DFT results

compound & space group & case & functional & calculated bandgap [eV] \\
\hline
Sc₂Ge₂Se₂S₃ & P3m1 & - & HSE & 1.32 \\
ZrNCl & - & 2D sheet, +0.75% in-plane uniaxial strain perpendicular to the shortest lattice vector & GLLB-SC & 3.57 \\